Simulation summary

- single hafnium solute atom on a substitutional site 1.4 Å below the (100) surface of molybdenum: rev-vdW-DF2 (remark: run without spin, though it may be magnetic) height of the hafnium atom over the uppermost atoms of the pristine surface -1.32 Å, distance of Hf from the ideal lattice position 0.12 Å, minimum Hf–Mo interatomic distance 2.74 Å, atoms-in-molecules (AIM) charge of hafnium 0.99 e, maximum atomic displacement d_max in the host 0.40 Å
- one Hf atom replacing an Ni atom in the topmost plane of the spin-polarized, ferromagnetic Ni(111) surface: rev-vdW-DF2 height of the hafnium atom over the uppermost atoms of the pristine surface 0.36 Å, distance of Hf from the ideal lattice position 0.36 Å, minimum Hf–Ni interatomic distance 2.53 Å, atoms-in-molecules (AIM) charge of hafnium 1.34 e, change in slab magnetic moment -3.6 μ_B, maximum atomic displacement d_max in the host 0.05 Å
- CoSi2(110) slab with one Hf atom substituted at the Co site 3.8 Å below its Co/Si-terminated surface, Hf relaxes off the site: rev-vdW-DF2 height of the hafnium atom over the uppermost atoms of the pristine surface -2.87 Å, distance of Hf from the ideal lattice position 0.92 Å, minimum Hf–Si interatomic distance 2.59 Å, atoms-in-molecules (AIM) charge of hafnium 1.23 e, maximum atomic displacement d_max in the host 1.02 Å